Calculated properties

When rhombohedral KAgSc2S4 (#160) is calculated with r²SCAN, the formation energy is -1.72 eV atom⁻¹. We ran r²SCAN+rVV10 on the (0001) surface of rhombohedral PbTi(BO3)2 (#148) and found that its surface formation energy is 0.57 J/m2. When rhombohedral yttrium oxide chloride (YOCl) (#166) is calculated with HSE, the theoretical bandgap energy is 5.78 eV. When germanium with gallium and phosphorus concentrations of 10^19.9 and 10^16 cm⁻³ respectively, grown at 900 °C under a hydrogen partial pressure of 10^−4 bar and post-annealed at 600 °C is calculated with VASP (PBEsol with hybrid band edges), the log₁₀ of the free-hole density nh in cm⁻³ is 19.90, the acceptor ionisation energy is 0.00817 eV, the compensating charge density (log10 of the value in cm⁻³) is 15.82 and the thermodynamic supersaturation is -0.519 eV. When tetragonal BaLu5Ir6 (#123) is calculated with a learned potential, on a structure that the potential relaxed and DFT didn't, the MLIP-relaxed volume (no DFT relaxation) is 19.39 Å³/atom, the formation energy from a machine-learning potential on its own relaxed structure without DFT relaxation is -0.736 eV atom⁻¹ and the energy relative to competing phases from a machine-learning potential, on a geometry optimized with the potential but not with DFT is 115 meV per atom. We ran r²SCAN on cubic ZrPt6Sn (#225) and found that its crystallographic density Dx is 17.58 g/cm³, its energy relative to competing phases is 47 meV per atom, its atomisation energy per atom is 6.07 eV atom⁻¹ and its D(EF) is 0.20 per eV per atom. We ran r²SCAN on tetragonal calcium tetrafluoroberyllate (CaBeF4) (#141) and found that its theoretical bandgap energy is 8.95 eV. When YAgSe2 (Pnma) is calculated with DD-r²SCANH with spin-orbit coupling, the DD-r²SCANH Eg(min. direct) − Eg(fundamental) is 0.00 eV.